First-principles data

formula & symmetry & case & method & remark & result & experiment \\
\hline
Cd$_4$SSe$_3$ & P4/mmm & - & SCAN & doubtful & DOS within ~0.2 eV of E$_F$ 0.058 states/eV per atom & - \\
Au$_3$CuSn$_4$ & C2/m & -2% isotropic strain within the (001) plane & SevenNet-0 (machine-learned potential) & - & volume per atom 22.5 A^3/atom & - \\
MgCd3S2Se2 & Amm2 & -1.2% biaxial strain in the (010) plane & DFT (PBEsol) & - & hole conductivity effective mass (directional harmonic mean) 0.287 m0; strain-induced change in total energy 2.064 meV per atom; average of the two in-plane principal stresses (tension taken as positive) -0.972 GPa & - \\
B3 titanium carbide & - & - & DFT-LDA & - & Voigt–Reuss–Hill shear modulus 31.02 GPa; polycrystalline Young's modulus (Hill) 88.05 GPa; elastic constant C$_{11}$ 198.9 GPa; elastic constant C$_{12}$ 172.7 GPa; elastic constant C$_{44}$ 54.62 GPa & TiC (Fm-3m): shear modulus = 193.1 GPa; TiC (fcc, Fm-3m): Young's modulus = 470 GPa \\
MnCoCl₂Br₂ & #12 & - & rVV10 & not the ground state & softest optical mode frequency at q = 0 (negative if unstable) 67.76 cm-1 & - \\
BaSrCa$_2$Ti$_4$O$_{12}$ & I4/mmm & +3% isotropic strain within the (001) plane & DFT (PBE) & - & average of the two in-plane principal stresses (tension taken as positive) 9.013 GPa & - \\
InGa$_2$Sb$_3$ & Cmc2$_1$ & - & SevenNet-l3i5 (machine-learned potential) & - & Voigt–Reuss–Hill shear modulus 15.94 GPa; polycrystalline Young's modulus (Hill) 41.16 GPa; polycrystalline Poisson's ratio ν (Hill average) 0.291; empirical-model Hv 2.406 GPa; polycrystalline longitudinal sound velocity 3.171 km s⁻¹; v$_t$ (polycrystal) 1.721 km s⁻¹ & - \\
B5P3As2 & R3m & - & DFT-LDA & - & ΔE$_f$ -0.28 eV per atom & - \\
CaPt$_2$Cd & Fm$\bar{3}$m & - & DFT (PBEsol) & - & ρ$_{calc}$ 12.31 g/cc; average nearest-neighbour interatomic distance 2.875 Å; lattice constant a 6.640 Å; mean Pt-site bond distance (CN = 8) 2.875 Å & - \\
Sb$_2$SeTe$_2$ & - & two-dimensional (2D) nanosheet & PBE+D3 & doubtful & IP 5.52 eV & - \\
ZrTi$_3$N$_4$ & Pm$\bar{3}$m & - & SevenNet-l3i5 (machine-learned potential) & - & ΔE$_f$ -1.69 eV per atom & - \\
lanthanum aluminate (LaAlO$_3$) & Imma & +3.6% biaxial strain in (001), no Poisson relaxation & DFT (PBE) & - & strain-induced change in total energy 35.45 meV per atom; average of the two in-plane principal stresses (tension taken as positive) 12.94 GPa & - \\